First-principles data

Compound	Symmetry	System	Theory	Result
CoNi3Fe2	P3m1	-	MACE-MPA-0 (machine-learned potential)	polycrystalline shear modulus in the Voigt-Reuss-Hill approximation 75.50 GPa; VRH-averaged elastic modulus E 198.4 GPa; elastic modulus C11 302.0 GPa; elastic modulus C12 121.8 GPa; elastic modulus C13 99.18 GPa; elastic modulus C33 357.7 GPa
SrMg5	P6/mmm	-	HSE06 hybrid DFT	average DOS within approximately ±0.2 eV of the Fermi level 0.524 states/eV per atom
ordered IrRh2Al1.5Ga1.5	Pmmm	uniaxially strained by +1.6% along [100]	r2SCAN meta-GGA	maximum first-shell bond length around aluminum 2.604 Å; average strain perpendicular to the loading direction -0.607 %
Pd2AgSn	P4/mmm	lattice parameters set to Pd2CuSn values	HSEsol	average DOS within approximately ±0.2 eV of the Fermi level 0.347 states/eV per atom; average electron speed at the Fermi level 7.751 10⁵ m/s; polycrystalline shear modulus in the Voigt-Reuss-Hill approximation 66.24 GPa; VRH-averaged elastic modulus E 181.8 GPa; elastic modulus C11 293.3 GPa; elastic modulus C12 198.7 GPa
C4Cl6Ge2O4Ru	P2_1/c	3 GPa	optB88-vdW	calculated band gap 2.90 eV
SrLi2Pt	Cmcm	-	HSE06 hybrid DFT	average DOS within approximately ±0.2 eV of the Fermi level 0.261 states/eV per atom; polycrystalline shear modulus in the Voigt-Reuss-Hill approximation 16.36 GPa; VRH-averaged elastic modulus E 41.96 GPa; Poisson's ratio ν_H in the Hill approximation 0.282; isotropic aggregate V_P 3.169 km/s; S-wave velocity of the polycrystalline material 1.746 km/s
AuNi2InSn4	P-3m1	+0.5% biaxial strain parallel to (11-20)	HSE12	mean atomic volume 20.6 Å³/atom
Lu6AsS4	Cmcm	-	r2SCAN meta-GGA	average DOS within approximately ±0.4 eV of the Fermi level 0.473 states/eV per atom; polycrystalline shear modulus in the Voigt-Reuss-Hill approximation 46.78 GPa; VRH-averaged elastic modulus E 120.7 GPa; Poisson's ratio ν_H in the Hill approximation 0.290; isotropic aggregate V_P 4.145 km/s; S-wave velocity of the polycrystalline material 2.254 km/s
Sc3AlO	Pm-3m	-	DFT-LDA	average DOS within approximately ±0.2 eV of the Fermi level 0.589 states/eV per atom; polycrystalline shear modulus in the Voigt-Reuss-Hill approximation 77.52 GPa; VRH-averaged elastic modulus E 190.4 GPa; elastic modulus C11 219.6 GPa; elastic modulus C12 65.18 GPa; elastic modulus C44 77.75 GPa
CuHg2GaTe4	I-4	-	DFT (PBEsol)	E_form -0.19 eV atom⁻¹
SiCl3	R-3	[1-100], [11-20] shear strain component = +1.5%	HSE06+D3	total energy per atom referenced to zero strain 0.073 meV per atom; shear component of the stress tensor 0.050 GPa
Sn2MnTe4	C2/m	all spins aligned parallel	SOGGA	average DOS within approximately ±0.4 eV of the Fermi level 0.473 states/eV per atom; DOS spin polarization near E_F 10.32 %; highest spin magnetic moment among all atomic sites 3.526 μB